First-principles data

Calculations on substitutional Ti on the Si site in sinoite (Si2ON2) with r²SCAN with HSE06 band edges yield a ZPL position for hole capture by a center of charge -1 of 4.65 eV, a lattice relaxation energy for hole capture by the -1 charge state of 0.93 eV, a mean energy of the phonons coupled to hole capture by a centre of charge -1 of 101 meV, a lower limit on the Huang–Rhys factor for hole capture by a center of charge -1 of 9.2, a crossing-point barrier for nonradiative multiphonon hole capture by the center in charge state -1 of 3.70 eV and an emission peak energy for radiative hole capture in charge state -1 of 3.72 eV.